First-principles data

SnCd₂STe₂ (space group Imm2) was studied in PET-MAD-S 1.6 (machine-learned potential), where its atomic volume equals 26.9 Å³/atom. Y₃Rh₂PtIn₃ (space group P6̄2m) was studied in r²SCAN, where its enthalpy of formation equals -0.93 eV per atom. VWRu2Ni4Si10 (space group C2) was studied in HSE, where its calculated E_gap equals 0.00 eV. Within r²SCAN+rVV10, Ca4Ni4Al (space group C2/m) (+1.5% biaxial strain in the (010) plane) is found to have a calculated E_gap of 0.00 eV. Within LDA, La₂Ni₃ (space group Cmce) is found to have a D(E) averaged from about 0.2 eV below to about 0.2 eV above EF of 0.829 states/eV per atom. Cr₄Mo₃ (space group C2/m) (+1.5% (001) biaxial strain) was studied in r²SCAN, where its D(E) averaged from about 0.2 eV below to about 0.2 eV above EF equals 0.694 states/eV per atom, its ΔE vs. the undeformed cell equals 8.538 meV per atom and its avg. in-plane stress (+ = tension) equals 6.788 GPa. Within SevenNet-l3i5 (machine-learned potential), ordered Ba₀.₅Ca₀.₅TiO₃ (space group Amm2) is found to have an atomic volume of 12.7 Å³/atom. Within r²SCAN, BaSr₄SnS₆ (space group C2/m) is found to have a calculated Eg (direct) of 2.545 eV.